the gas-phase insertion SiH(N(CH3)2)3 + GeH2 → CH3N(CH3)Si(GeH3)(N(CH3)2)N(CH3)CH3 was studied in PBE0-D3(BJ)//ωB97X-D3(BJ), where its ΔrH(298 K) equals -186.0 kJ mol⁻¹.
Within ωB97M-V//ωB97X-D3(BJ), the gas-phase ligand exchange Ru(C2H5)Cp(CO)2 + BCl3 → RuCpCl(CO)2 + BCl2CH2CH3 (remark: not checked against measurements) is found to have a ΔrH(298 K) of -41.5 kJ mol⁻¹, a Gibbs free energy of reaction at 100 °C and 1 bar of -48.5 kJ mol⁻¹, a Gibbs free energy of reaction at 200 °C and 1 bar of -50.0 kJ mol⁻¹, a Gibbs free energy of reaction at 300 °C and 1 bar of -51.5 kJ mol⁻¹ and a Gibbs free energy of reaction at 400 °C and 1 bar of -52.9 kJ mol⁻¹.
the vapor-phase conversion of RhH(CO)3 and N2O to RhH(O)(CO)3 and N2 via oxygen transfer was studied in r2SCAN-D4//ωB97X-D3(BJ) (remark: the same calculation in ωB97M-V missed its lab check on transition metals' reaction enthalpies; a species has a lower, rearranged form), where its ΔrH(298 K) equals 10.7 kJ mol⁻¹.
Within CCSD(T)//ωB97X-D3(BJ), the reaction VOCl3(g) + SiH3N(CH3)2(g) → VO(N(CH3)2)Cl2(g) + SiH3Cl(g) (remark: not checked against measurements) is found to have a ΔrH(298 K) of -73.5 kJ mol⁻¹.
the gas-phase ligand exchange Sb(N(CH3)2)3 + AlH3 → SbH(N(CH3)2)2 + AlH2(N(CH3)2) was studied in PW6B95-D3(BJ)//ωB97X-D3(BJ) (remark: not checked against measurements), where its ΔrH(298 K) equals -84.3 kJ mol⁻¹.
Within PW6B95-D3(BJ)//ωB97X-D3(BJ), the gas-phase abstraction Cu(dmap)2 + CH3 → Cu(CH3N(CH3)CH2C(CH3)O)(dmap) + CH4 (dmap: 1-dimethylamino-2-propoxide) (remark: the same calculation in ωB97M-V missed its lab check on transition metals' reaction enthalpies) is found to have a ΔrH(298 K) of -165.0 kJ mol⁻¹.
the gas-phase protolysis MoH2(EtCp)2 + HI → MoH2(EtCp)I + EtCpH (EtCpH: 1-ethylcyclopentadiene) was studied in r2SCAN-D4//ωB97X-D3(BJ) (remark: the same calculation in ωB97M-V missed its lab check on transition metals' reaction enthalpies), where its ΔrH(298 K) equals 118.4 kJ mol⁻¹.
the vapor-phase conversion of RuCl4 and Zn(C2H5)2 into Ru(C2H5)Cl3 and Zn(C2H5)Cl by exchange of ligands was studied in CCSD(T)//ωB97X-D3(BJ) (remark: not checked against measurements; a ground state's spin is unsure), where its ΔrH(298 K) equals -151.6 kJ mol⁻¹.
Within PBE0-D3(BJ)//ωB97X-D3(BJ), the formation of SiHI2 and OH from SiH2I2 and a free O atom via gas-phase abstraction is found to have a ΔrH(298 K) of -78.5 kJ mol⁻¹.
Within PBE0-D3(BJ)//ωB97X-D3(BJ), the gas-phase proton-transfer ligand exchange between NiCl2 and (CH3)3CNH2 forming Ni((CH3)3CNH)Cl + HCl (remark: the same calculation in ωB97M-V missed its lab check on transition metals' reaction enthalpies) is found to have a ΔrH(298 K) of 56.0 kJ mol⁻¹.
the abstraction reaction Ti(CH3)Cl3 + CH3 → Ti(CH3)Cl2 + CH3Cl in the gas phase was studied in r2SCAN-D4//ωB97X-D3(BJ) (remark: the same calculation in ωB97M-V missed its lab check on transition metals' reaction enthalpies), where its ΔrH(298 K) equals 98.6 kJ mol⁻¹.
the gas-phase reaction MoOF4 + Si(OOH)(OSiH3)3 → Mo(OOSi(OSiH3)3)(OH)F4 (second reactant: a molecular model of a hydroperoxide; surface modeled: silica) was studied in PW6B95-D3(BJ)//ωB97X-D3(BJ) (remark: not checked against measurements; the new group bends back onto the metal, which a surface may not allow), where its ΔrH(298 K) equals 3.4 kJ mol⁻¹.
Within PW6B95-D3(BJ)//ωB97X-D3(BJ), the gas-phase silylation Co(tmeda)Cl2 + SiHCl3 → Co(SiCl3)(tmeda)Cl + HCl (tmeda: tetramethylethylenediamine) (remark: not checked against measurements) is found to have a ΔrH(298 K) of 96.6 kJ mol⁻¹.
the gas-phase oxidative addition Mo(EtCp)2 + H2O → MoH(EtCp)2(OH) was studied in PW6B95-D3(BJ)//ωB97X-D3(BJ) (remark: the same calculation in ωB97M-V missed its lab check on transition metals' reaction enthalpies), where its ΔrH(298 K) equals -95.6 kJ mol⁻¹.
gas-phase HI activation by RuH2(PF3)3 through oxidative addition to yield RuH3I(PF3)3 was studied in PW6B95-D3(BJ)//ωB97X-D3(BJ) (remark: the same calculation in ωB97M-V missed its lab check on transition metals' reaction enthalpies; a species has a lower, rearranged form), where its ΔrH(298 K) equals -88.8 kJ mol⁻¹.
Within r2SCAN-D4//ωB97X-D3(BJ), the gas-phase ligand exchange MoH(O)2Cl + BH3 → MoH2(O)2 + BH2Cl (remark: not checked against measurements) is found to have a ΔrH(298 K) of 56.2 kJ mol⁻¹.